crystal & symmetry & system & functional & remark & result \\
\hline
FeN2 & Pnnm & Ni substituting for Fe, 1 in 8 & DFT (PBEsol) & - & density of states within about 0.4 eV of the Fermi energy 0.645 states/eV per atom \\
SnGe$_{2}$ & Cm, No. 8 & indium incorporated on the tin sublattice (next to 1 Ge and 3 Sn), on 1 of 12 sublattice sites & DFT (PBEsol) & doubtful: the average over energy may be far from the value at the Fermi level itself, and can even change the other way & density of states within about 0.4 eV of the Fermi energy 0.130 states/eV per atom \\
Nb2MoWO10 & P-4m2 & - & CHGNet 0.3.0 (machine-learned potential) & - & bulk modulus 45 GPa \\
YWN$_{3}$(100) slab & Ama2, No. 40 & 7.5 Å thick film & DFT (r2SCAN) & - & ionization energy 4.63 eV \\
K$_{2}$NaRhH$_{6}$ & P$\bar{3}$m1, No. 164 & - & hybrid DFT (HSE06) & - & calculated largest spacing between adjacent energy levels near the Fermi level 4.472 eV; calculated highest occupied to lowest unoccupied eigenvalue gap 4.472 eV \\
A15 Nb$_{3}$Pt & - & magnesium incorporated on the platinum sublattice, on 1 of 8 sublattice sites & optB88-vdW & - & density of states within about 0.4 eV of the Fermi energy 1.038 states/eV per atom \\
V$_{3}$Mo$_{3}$Si$_{2}$(10$\bar{1}$0) slab & R32, No. 155 & 5.8 Å thick film & hybrid DFT (HSE06) & - & work function Φ 4.16 eV \\
Fe$_{3}$GaSn$_{2}$ & P6/mmm, No. 191 & neutral gallium on the iron site, 36-atom host supercell, chemical potentials taken from the elemental phases & DFT (PBEsol) & - & defect formation energy 0.73 eV \\
ScMnPt2 & I4/mmm & - & hybrid DFT (HSE06) & - & calculated E$_{g}$ 0.00 eV \\
HfZn$_{8}$(110) slab & I4/mmm, No. 139 & 11.7 Å thick film & vdW-DF-C09 & - & work function Φ 3.78 eV \\
ZrIrCuAl(110) slab & F$\bar{4}$3m, No. 216 & 4.4 Å thick film & hybrid DFT (HSE06) & - & calculated E$_{g}$ 0.00 eV \\
Sc$_{4}$CS$_{3}$(100) slab & I4/mmm, No. 139 & 10.1 Å thick film & DFT (PBEsol) & - & work function Φ 3.03 eV \\
Rb2CuAuCl6 & I4/mmm & - & DFT (r2SCAN) & - & onset of the high-absorption region (α ≥ 10/μm) 0.442 eV; refractive index at a wavelength of 589 nm 1.065; refractive index at a wavelength of 193 nm 1.687; optical constant k at λ = 193 nm 0.195 \\
Ru$_{2}$Al$_{3}$ & I4/mmm, No. 139 & lithium incorporated on the ruthenium sublattice, on 1 of 18 sublattice sites & DFT (PBEsol) & - & density of states within about 0.4 eV of the Fermi energy 0.316 states/eV per atom \\
Ti$_{3}$Pd$_{4}$ & I4/mmm, No. 139 & - & DFT (PBEsol) & - & formation enthalpy -0.58 eV/atom \\
ScPt$_{3}$Al$_{2}$ & P6$_{3}$/mmc, No. 194 & - & hybrid DFT (HSE06) & - & density of states within about 0.4 eV of the Fermi energy 0.197 states/eV per atom \\
VB2F8 & C2/m & neutral B interstitial, 33-atom cell & HLE16 & - & M$_{tot}$ per cell 10 μB; largest local magnetic moment (spin contribution) 3.109 μB \\
Nb$_{3}$Mo$_{2}$ & I4/mmm, No. 139 & manganese incorporated on the molybdenum sublattice, on 1 of 10 sublattice sites & DFT (r2SCAN) & - & lattice parameter a 3.217 Å; cell parameter along the c axis 16.17 Å; mean dopant-site bond length (CN = 8) 2.742 Å; change in cell volume per atom -1.050 % \\
BSi2P & I-42d & (110) surface, 15.8 Å film & DFT (PBEsol) & - & surface energy γ 1.85 J m-2 \\
CsKSSe & P3m1 & - & DFT (PBEsol) & doubtful & m$_{h}$* (harmonic average over directions) 1.829 m_e \\
Cs$_{2}$TiClBr$_{5}$(100) slab & I4mm, No. 107 & 7.5 Å thick film & DFT-LDA & doubtful: it includes the strain energy of another functional's geometry & surface energy γ 0.13 J m-2 \\
Pt$_{8}$CuAg & P4/m, No. 83 & - & hybrid DFT (HSE06) & - & calculated E$_{g}$ 0.00 eV \\
K$_{2}$Na$_{2}$SSe & P4mm, No. 99 & arsenic incorporated on the sulfur sublattice, on 1 of 4 sublattice sites & DFT (r2SCAN) & - & calculated largest spacing between adjacent energy levels near the Fermi level 1.817 eV; calculated highest occupied to lowest unoccupied eigenvalue gap 0.000 eV \\
Y$_{2}$GaSi$_{2}$(100) slab & Immm, No. 71 & 4.0 Å thick film & SCAN+rVV10 & doubtful: it includes the strain energy of another functional's geometry & surface energy γ 1.39 J m-2 \\
Ti$_{3}$PdNi$_{2}$(110) slab & P4/mmm, No. 123 & 7.9 Å thick film & DFT (PBEsol) & - & calculated E$_{g}$ 0.00 eV \\
double perovskite Ca2FeMoO6 & - & (010)-oriented surface, 5.5 Å film & DFT (r2SCAN) & - & ionization energy 3.19 eV \\
CrIr$_{3}$ & Pm$\bar{3}$m, No. 221 & - & DFT (r2SCAN) & - & largest local magnetic moment (spin contribution) 2.344 μB \\
BeHgS$_{2}$ & Pmn2$_{1}$, No. 31 & - & evGW0@r2SCAN & - & calculated E$_{g}$ 2.27 eV \\
NaYTl$_{2}$Cl$_{6}$(11$\bar{2}$0) slab & R$\bar{3}$, No. 148 & 3.8 Å thick film & PET-OMat-S (machine-learned potential) & - & surface energy γ 0.27 J m-2 \\
YSc$_{3}$Sb$_{4}$ & Cmmm, No. 65 & calcium incorporated on the scandium sublattice (site 1 of 2), on 1 of 12 sublattice sites & N12 & doubtful: it includes the strain energy of another functional's geometry & substitution energy 0.73 eV \\
SnGe2N4 & Fd-3m & neutral Ge vacancy, 28-atom cell & DFT (r2SCAN) & - & average outward relaxation of the first-neighbor shell around the defect 0.176 Å; maximum host-atom displacement 0.203 Å \\
Zr$_{2}$InN & P2$_{1}$/m, No. 11 & phosphorus incorporated on the nitrogen sublattice, on 1 of 8 sublattice sites & mBEEF & - & density of states within about 0.4 eV of the Fermi energy 0.517 states/eV per atom \\